Computed values

Crystal, Space group, System, Theory, Remark, Substitution energy E_sub [eV]
ZrNbGa, "I4/mmm, #139", "Al on the Ga site, substituted fraction x = 1/10", MACE-MPA-0 (machine-learned potential), -, 0.5
Ge2O3, -, "Se on the O site in a sheet, substituted fraction x = 1/18", rMS-RPBEl, doubtful: it includes the strain energy of another functional's geometry, 3.1
Ta3Zn2N, P4132, "P substituting for N, 1 in 4", vdW-DF3-opt2, -, 3.0
RuPtAl2, P4/mmm, "Au substituting for Pt, 1 in 8", r2SCAN+rVV10, -, 1.8
ThZn4, I4/mmm, "Al substituting for Zn (4-fold site), 1 in 20", PBEsol, -, -0.4
PbZn3S4, "P-43m, #215", "Al on the Zn site, substituted fraction x = 1/12", PBEsol, -, 0.4
Hf3Sn2S7Se3, "P3m1, #156", "As on the Se site (site 3 of 3), substituted fraction x = 1/9", r2SCAN+D3(BJ), -, 1.7
Ag2ClF2, Fddd, "Se substituting for Cl, 1 in 6", HSE06, "doubtful: the cells may differ in a second way, such as a distortion that only some of them made, so their differences needn't come from the stated change", 1.0
6R-CaSi2, R-3m, "Sr substituting for Ca, 1 in 8", PBEsol, -, 0.1
tantalum disulfide, "R-3m, #166", "Ag on the Ta site, substituted fraction x = 1/8", GAM, doubtful: it includes the strain energy of another functional's geometry, 3.4
lithium hexahydridoplatinate(IV), "Fm-3m, #225", "In on the Pt site, substituted fraction x = 1/8", BEEF-vdW, doubtful: it includes the strain energy of another functional's geometry, 5.8
TiNbCAs, "P-6m2, #187", "Sb on the As site (next to 6 Ti), substituted fraction x = 1/8", r2SCAN-L, doubtful: it includes the strain energy of another functional's geometry, 1.4
Ti2Ag, "I4/mmm, #139", "Sn on the Ti site, substituted fraction x = 1/18", LDA, doubtful: it includes the strain energy of another functional's geometry, -0.3
Cs2CaF4, "I4/mmm, #139", "Rb on the Cs site, substituted fraction x = 1/10", rev-vdW-DF2, doubtful: it includes the strain energy of another functional's geometry, 0.1
MnGaGe, P4/nmm, "Al substituting for Ga, 1 in 8", PET-OMat-S (machine-learned potential), -, -0.3
NaMgLaTeO6, "P2_1/m, #11", "Cs on the Na site, substituted fraction x = 1/4", SevenNet-l3i5 (machine-learned potential), -, 1.2
Zr3W3Al2C4, "P3m1, #156", "Nb on the Zr site (site 2 of 3), substituted fraction x = 1/12", PBEsol, -, 0.3
Ir2Si, "Pnma, #62", "Cu on the Si site, substituted fraction x = 1/8", PET-OMAD-S (machine-learned potential), -, 2.2
ruthenium dioxide, "C2/m, #12", "F on the O site (site 1 of 3), substituted fraction x = 1/24", r2SCAN, -, -0.6
TlBiSSe, R3m, "Cd substituting for Tl, 1 in 7", PBEsol, -, 0.8
NaAg3TiTe4, "P-43m, #215", "Hg on the Ag site, substituted fraction x = 1/12", AM05, doubtful: it includes the strain energy of another functional's geometry, 0.6
TiPt12Sn3, "P4/mmm, #123", "Zn on the Sn site (site 1 of 2), substituted fraction x = 1/6", r2SCAN, -, -0.3
Ta2NbAl9, "I4/mmm, #139", "Fe on the Al site (site 4 of 4), substituted fraction x = 1/36", r2SCAN, -, 1.1
lanthanum diphosphide, "Cc, #9", "Ba on the La site (site 3 of 4), substituted fraction x = 1/8", PBEsol, -, 1.9